Zr₅HfC₃N₃ (Cm, monoclinic) | PET-MAD-S 1.6 (machine-learned potential) | Hill-averaged shear modulus G_H 139.2 GPa | E_VRH 344.7 GPa | isotropic Poisson ratio (VRH) 0.238 | aggregate compressional wave velocity V_P 7.158 km/s | v_t (polycrystal) 4.195 km/s | elastic Debye temperature θ_D 597.1 K
Cr₃V₃Ge₂ (R32, rhombohedral) | PET-OMat-S (machine-learned potential) | Hill-averaged shear modulus G_H 107.1 GPa | E_VRH 273.3 GPa | elastic constant C11 345.5 GPa | elastic constant C12 132.1 GPa | elastic constant C13 130.6 GPa | elastic constant C33 348.2 GPa
Sn₈Si₇C (R3m, rhombohedral) | MACE-MPA-0 (machine-learned potential) | Hill-averaged shear modulus G_H 23.74 GPa | E_VRH 63.72 GPa | elastic constant C11 101.0 GPa | elastic constant C12 50.14 GPa | elastic constant C13 47.79 GPa | elastic constant C33 112.5 GPa
Hf3Pt2S7Se3 (P3m1) | PET-MAD-S 1.6+D3(BJ) (machine-learned potential) | Hill-averaged shear modulus G_H 28.21 GPa | E_VRH 68.87 GPa | elastic constant C11 143.0 GPa | elastic constant C12 32.02 GPa | elastic constant C13 13.37 GPa | elastic constant C33 39.97 GPa
MnFe5Pt6 (Cmmm), on the lattice of MnFe5Ni6 | r²SCAN (remark: doubtful) | Hill-averaged shear modulus G_H 193.1 GPa | E_VRH 515.2 GPa | isotropic Poisson ratio (VRH) 0.334 | aggregate compressional wave velocity V_P 6.497 km/s | v_t (polycrystal) 3.243 km/s | elastic Debye temperature θ_D 482.2 K
Co3Cu2Al (C2/m) | EAM (force field) (remark: doubtful: it relaxed to a cell whose proportions differ from the given one's by over 8%) | Hill-averaged shear modulus G_H 40.18 GPa | E_VRH 106.0 GPa | isotropic Poisson ratio (VRH) 0.320 | aggregate compressional wave velocity V_P 4.480 km/s | v_t (polycrystal) 2.306 km/s | elastic Debye temperature θ_D 334.7 K
ScMg3AlO6 (R3m) | rigid-ion Morse (force field) | Hill-averaged shear modulus G_H 50.83 GPa | E_VRH 137.8 GPa | elastic constant C11 230.3 GPa | elastic constant C12 135.0 GPa | elastic constant C13 109.2 GPa | elastic constant C33 266.1 GPa
ZnCd₅STe₅ (P3m1, trigonal) | PET-OMat-S+D3(BJ) (machine-learned potential) | Hill-averaged shear modulus G_H 13.43 GPa | E_VRH 36.48 GPa | elastic constant C11 60.53 GPa | elastic constant C12 35.79 GPa | elastic constant C13 29.68 GPa | elastic constant C33 76.06 GPa
Cd3Zn2STe4 (Cm) | PET-OMat-S (machine-learned potential) | Hill-averaged shear modulus G_H 17.30 GPa | E_VRH 45.34 GPa | isotropic Poisson ratio (VRH) 0.310 | aggregate compressional wave velocity V_P 3.425 km/s | v_t (polycrystal) 1.796 km/s | elastic Debye temperature θ_D 189.8 K
BaSrS2O8 (P-3m1) | PBEsol | Hill-averaged shear modulus G_H 20.90 GPa | E_VRH 55.38 GPa | elastic constant C11 83.63 GPa | elastic constant C12 41.27 GPa | elastic constant C13 36.66 GPa
CuPdTi₄ (P4/mmm, tetragonal), in the unit cell of Zr₄PdCu | SevenNet-l3i5 (machine-learned potential) | Hill-averaged shear modulus G_H 17.54 GPa | E_VRH 45.66 GPa | elastic constant C11 54.27 GPa | elastic constant C12 27.26 GPa | elastic constant C13 32.82 GPa | elastic constant C33 50.90 GPa
MgCo2Pd9 (I4/mmm) | EAM (force field) | Hill-averaged shear modulus G_H 46.04 GPa | E_VRH 127.3 GPa | elastic constant C11 242.1 GPa | elastic constant C12 121.2 GPa | elastic constant C13 170.7 GPa | elastic constant C33 222.7 GPa
RbSbF₄ (C2, monoclinic), in the unit cell of CsSbF₄ | r²SCAN | Hill-averaged shear modulus G_H 5.08 GPa | E_VRH 11.28 GPa | isotropic Poisson ratio (VRH) 0.111 | aggregate compressional wave velocity V_P 1.790 km/s | v_t (polycrystal) 1.185 km/s
FeSi-type ZrSb | PET-OMat-S (machine-learned potential) | Hill-averaged shear modulus G_H 50.12 GPa | E_VRH 129.1 GPa | elastic constant C11 195.4 GPa | elastic constant C12 54.29 GPa | elastic constant C44 39.75 GPa | isotropic Poisson ratio (VRH) 0.288
CrKF₂Cl₂ (P4/mmm, tetragonal) | MACE-MPA-0 (machine-learned potential) (remark: not the ground state) | Hill-averaged shear modulus G_H 24.46 GPa | E_VRH 61.84 GPa | elastic constant C11 118.7 GPa | elastic constant C12 9.95 GPa | elastic constant C13 10.74 GPa | elastic constant C33 95.11 GPa
ordered GaAs₀.₁₂₅P₀.₃₇₅Sb₀.₅ (C2, monoclinic) | PET-OMAD-S (machine-learned potential) | Hill-averaged shear modulus G_H 36.14 GPa | E_VRH 90.69 GPa | isotropic Poisson ratio (VRH) 0.255 | empirically predicted hardness H_V 5.457 GPa | aggregate compressional wave velocity V_P 4.594 km/s | v_t (polycrystal) 2.635 km/s